Computed values

elementary step *N₂H₄ → 2 *NH₂ on Rh(111) in the presence of 4.0 preadsorbed NH species per nm², slab area 1.01 × 10⁻¹⁴ cm² per cell by optB88-vdW//rev-vdW-DF2 (remark: the same calculation in rev-vdW-DF2 missed its lab check on clean surfaces' barriers) -> reaction barrier measured from the adsorbed reactant 0.43 eV, reverse reaction barrier with respect to separately adsorbed products 1.57 eV, change in apparent activation energy relative to the clean surface, both measured from the gas phase 0.40 eV
fluorinated monoclinic HfO2(-111), with 18.3 F per nm², ligand transfer F* + HCOOH → HCOO* + HF, which hands HCOO to a top Hf atom (originally bonded to 5 F and 3 O), 1.31 nm² cell by ωB97M-V//r²SCAN+rVV10 (remark: r2SCAN+rVV10 missed its lab check on barriers; the product has a lower form; the saddle may be that of another motion; the starting site has a lower form; the surface is metastable, as it has a lower form) -> maximum energy climb along the path through desorption, from any state to a later one 1.68 eV
beta-Ga2O3 [C2/m], W on Ga's site, on the Ga site with 6 O neighbours at a mean 2.00 Å, net spin 1 μB at charge +2 and 2 μB at charge +1 by HISS (remark: the carrier changes its orbital on the way; such barriers missed their lab check, and real ones can be far lower) -> Marcus barrier for electron capture in charge state +2 0.16 eV
Ce-doped polar orthorhombic ZrO₂ (Pca2₁) with Ce on 6.25% of cation sites, biaxially strained (0%) (001) film, one Zr₃₀Ce₂O₆₄ special quasi-random supercell, monodomain state, direction 1 the long axis and direction 3 the polar axis, with P measured from fluorite by DFT (LDA) (remark: not checked against measurements) -> C44 84 GPa, C55 87 GPa, C66 123 GPa
wurtzite AlN [P63mc], Mg on Al's site, charge -1 by DFT-PBEsol -> on-site force constant of Mg along the softest direction 12.5 eV/Å², Mg self-force constant in the principal direction of intermediate stiffness 14.9 eV/Å², on-site spring constant k_max of magnesium in the direction of greatest stiffness 14.9 eV/Å²
Ir_6 cluster on monolayer MoSe₂, lowest-lying isomer found, unreacted with the support by rev-vdW-DF2 (remark: the same calculation in r2SCAN+rVV10 missed its lab check; rests on an intact structure that is metastable against reacting with the surface) -> binding energy per atom relative to isolated adatoms (positive = bound) 1.81 eV, dissociation energy for loss of one atom as an isolated adatom 2.66 eV, energy cost of dividing into two surface-bound clusters with 4 and 2 atoms 4.64 eV
gas-phase dissociation SnH2(tBu)⁻ → SnH(tBu) + H⁻ by ωB97M-V//ωB97X-D3(BJ) (remark: not checked against measurements) -> E_diss at 0 K 3.14 eV
amorphous InGaZnO4 (cooled at 3 K/ps), Ga atom (neighbours O at 1.80, 1.81 and 1.86 Å; H at 1.67 Å; nearest metal Zn at 3.05 Å; 1.67 Å from the defect) at an O vacancy holding two H (charge +2; as one H on metal and a hydroxyl; the missing O was bonded to 2 In, 1 Ga and 1 Zn; nearest metals Ga at 1.9 Å, Zn at 2.1 Å, In at 2.3 Å, In at 2.5 Å and Zn at 3.3 Å) by DFT (r2SCAN) (remark: such values missed their lab check; a learned potential made the glass; the sign means little, as η is near 1) -> gallium-71 quadrupolar coupling C_Q 14.3 MHz, EFG tensor asymmetry 0.94
amorphous In-Ga-Zn-O (In:Ga:Zn = 5:1:6), O atom (bonded to 1 In and 2 Zn; 2.78 Å from the defect) at an O vacancy holding one H (charge -1; as H on metal; the missing O was bonded to 2 In and 2 Zn; nearest metals Zn at 1.9 Å, In at 2.1 Å, In at 2.1 Å, Zn at 2.5 Å and In at 3.2 Å) by DFT (r2SCAN) (remark: not checked against measurements; a learned potential made the glass; it may ionize in a larger cell; metals trap two of the electrons, and in HSE06 such forms are almost never as stable as charge +1; without the cell's charged background, about 0.2 eV higher per unit of positive charge; with the core hole its sign may differ) -> initial-state O 1s core-level shift (CLS) from the mean O binding energy in the defect-free film 0.20 eV, O 1s binding energy shift without final-state effects, relative to the same atom in the absence of the defect -0.04 eV
Li adatom on a free-standing 1H-MoS₂ monolayer with a nearest-neighbour S divacancy in the top layer, saddle-point geometry for through-sheet diffusion by r²SCAN+rVV10 -> sheet deformation energy 4.57 eV
gas-phase reaction RhCl(cod) + H2 → RhH(cod) + HCl, cod: 1,5-cyclooctadiene by ωB97M(2)//PBE0-D3(BJ) (remark: not checked against measurements) -> 298 K reaction enthalpy 131.6 kJ mol⁻¹
alpha-alumina [No. 167], osmium on the aluminum site, net magnetization 1 μB (q = -4), 2 μB (q = -5), metastable geometry for q = -4 by HISS (remark: one charge is never the lowest (negative U); the same atoms are lower as another defect; an unsure charge correction; this method missed its lab check) -> (4-/5-) CTL above the VBM 7.29 eV, (4-/5-) CTL below the CBM 2.15 eV
gallium arsenide, titanium on the gallium site, q = +1, without phonon-carrier scattering by r²SCAN + T-matrix and Boltzmann transport (remark: this method missed its lab check on dopants that give free carriers; the defect's scattering is probably a little low) -> n_defect for a 10% reduction in κL at 300 K 1.7e+19 per cm³, n_defect for a 50% reduction in κL at 300 K 2.3e+20 per cm³
titanium carbide [No. 225], cobalt diffusion via vacancies, substitutional on the Ti site, paired with V_Ti by DFT (r2SCAN) (remark: not checked against measurements) -> vacancy–solute binding energy, positive for attraction 0.87 eV
clean (0001) surface of ruthenium, reaction [C5H14NSi]* + SiH(NMe2)3 → NMe2* + [C5H14NSi]SiH(NMe2)2* (SiH(NMe2)3 = tris(dimethylamino)silane) at a full inhibitor layer of (dimethylamino)trimethylsilane (bound by SiMe3(NMe2) → SiC5H14N* + ½ H2; 1.9 per nm²), 1.57 nm² of surface per supercell by optB88-vdW//r²SCAN+rVV10 (remark: not checked against measurements; from a constrained structure, not a true saddle) -> transition-state energy relative to the separated reactants 3.48 eV, energy barrier with respect to the adsorbed state 4.19 eV
OH⁻-mediated Si–Ge bond scission in the SiGe model cluster SiH(GeH₃)(OH)-GeH₃ in water, associative pathway, 3 additional explicit waters, etchant concentration 1 mol/L by DLPNO-CCSD(T)/CBS//B3LYP-D4 plus ωB97M-V/SMD solvation (remark: this method missed its lab check) -> G(reactant complex) − G(separated reactants) at 25 °C -19.2 kJ mol⁻¹, Gibbs energy of activation for TS1 measured from the separated reactants (Si-O formation and H transfer, 25 °C) 43.4 kJ mol⁻¹, Gibbs free energy at 25 °C of adduct intermediate Int1 referenced to the infinitely separated reactants 2.1 kJ mol⁻¹, Gibbs free energy change ΔG on going from the separated reactants to the second TS (Si–Ge scission) at 25 °C 12.2 kJ mol⁻¹, ΔG(IM2) relative to isolated reactants (bond cleaved, new group on central atom, T = 25 °C) -26.6 kJ mol⁻¹, TS3 free energy referenced to the free reactants (H transfer, 25 °C) -9.6 kJ mol⁻¹
the reaction cyclo[CH(O)CHCHCHCHCH]* + O* → cyclo[CCHCH(O)CHCHCH]* + OH* on Mo(321) by harmonic transition-state theory on r²SCAN+rVV10//rev-vdW-DF2 (remark: the same calculation in rev-vdW-DF2 missed its lab check on barriers) -> lg(kf/s⁻¹) at 200 °C, site-normalised, unit coverages -2.8, lg(kf/s⁻¹) at 300 °C, site-normalised, unit coverages 0.0, lg(kf/s⁻¹) at 400 °C, site-normalised, unit coverages 2.0, log10 of the reverse rate constant in s⁻¹ at 300 °C, per site at unit coverages 5.7
amorphous SiO₂ with 4.1 OH/nm², tricarbonyl(2,3-dimethylbutadiene)ruthenium adsorbed on a full inhibitor layer of butylphosphonic acid (bound by BuPO3H2 + OH* → PC4H10O3* + H2O; 3.4 per nm²), 1.45 nm² surface unit cell, gas-phase pressure of 10 Pa by transition-state theory on HSE06-D3(BJ)//r²SCAN+rVV10 (remark: not checked against measurements; one patch of a glass that a learned potential made; the slab has a lower form; with estimated vibrations) -> common logarithm of the fraction of sites occupied by the intact molecule at equilibrium at 250 °C, disregarding reactions -9.1
clean Si(100)-p(2×2) with buckled dimers, band of the rock of CH3 bonded to Si (mixed with the antisymmetric Si-C stretch of CH3 bonded to Si; the 3rd highest in wavenumber of 3 such; 3 modes per cell) at the reacting site after the step SiMe3Cl → SiMe3* + Cl*, computational cell 1.2 nm² in area by rev-vdW-DF2 (remark: the product may have lower forms) -> harmonic band position averaged over modes with intensities as weights 680 1/cm
pristine monoclinic ZrO₂(1̄11), etch step PF3(g) → F (on 1 Zr) + PF2 (on 1 O and 2 Zr) (PF3 breaking its P-F bond), simulation box with 1.33 nm² in-plane area by HSE06-D3(BJ)//r²SCAN+rVV10 (remark: not checked against measurements) -> ΔE_rxn from isolated reactants to product -1.56 eV
bare W(110), reaction HfCl4 → HfCl3* + Cl*, 1.13 nm² cell, gas at 10 Pa by transition-state theory on optB88-vdW//r²SCAN+rVV10 (remark: r2SCAN+rVV10 missed its lab check on sticking probabilities; other bonds change too; the product can fall back, so it assumes a further step that takes 1 s) -> log₁₀ of the net reaction rate per surface site (s⁻¹) at 150 °C, side reactions ignored -3.1, log₁₀ of the net reaction rate per surface site (s⁻¹) at 250 °C, side reactions ignored -2.6, log₁₀ of the net reaction rate per surface site (s⁻¹) at 350 °C, side reactions ignored -2.2, log₁₀ of the net reaction rate per surface site (s⁻¹) at 450 °C, side reactions ignored -2.0
an O vacancy in amorphous Ga-Zn oxide (Ga:Zn = 1:2), 156-atom sample no. 4 by HSE06 + transition-state theory with r²SCAN prefactors (remark: a learned potential made the glass; not checked against measurements) -> common logarithm of the defect's diffusion coefficient in cm² s⁻¹, charge state +2, 100 °C -26.1, common logarithm of the defect's diffusion coefficient in cm² s⁻¹, charge state +2, 200 °C -20.5, common logarithm of the defect's diffusion coefficient in cm² s⁻¹, charge state +2, 300 °C -16.8, common logarithm of the defect's diffusion coefficient in cm² s⁻¹, charge state +2, 400 °C -14.3
HF₂⁻-mediated Y–O bond scission in the Y₂O₃ model cluster Y(OH)F(H₂O)-OY(OH)₂(H₂O) in water, alternative path (not the lowest found) with the incoming ligand adding to the metal first, 3 extra explicit waters, 1 M etchant by ωB97M-V/SMD//B3LYP-D4 (remark: this method missed its lab check; the metal has fewer neighbors than in many solids, so may react far more easily than its film; the metal may hold too few waters; ωB97M-V's barriers on metals are below measured ones; forms with a further bridge, which can be much lower, were left out) -> effective activation Gibbs energy at 25 °C (maximum rise above the lowest preceding minimum, reactants included) 50.3 kJ mol⁻¹
aqueous cleavage of the Si-O bond of Si(OH)3-OPO(OH)2 (a cluster model of phosphosilicate glass) by water (helped by H3PO4), 3 additional explicit water molecules, 1 M etchant, associative pathway, not the lowest path found by PBE0-D3(BJ)/SMD//B3LYP-D4 (remark: this method missed its lab check) -> effective activation Gibbs energy at 25 °C (maximum rise above the lowest preceding minimum, reactants included) 75.4 kJ mol⁻¹